According to r2SCAN+rVV10, amorphous As36Te64 (remark: a learned potential made the glass) has a density of 5.466 g/cc, a Young's modulus of elasticity of 18.3 GPa, an average CN of 2.45, a mean bond distance of 2.687 Å and a formation energy per atom of 0.121 eV atom⁻¹.